Simulation summary

[Co(C₆H₅O₃)(H₂O)₄]⁺ cation in water, octahedral, quartet, ligand bound by 1 carbonyl O and 1 phenolic O; ligand, in any protonation state: maltolate / B3LYP-D4/C-PCM with 12 explicit outer waters / mean bond length from Co to the ligand's phenolic O 2.056 Å / mean bond length from Co to the ligand's carbonyl O 2.178 Å / ⟨r(Co–OH2)⟩ 2.147 angstrom / no. of H-bonds donated to outer H₂O 8 / no. of H-bonds accepted from outer H₂O 5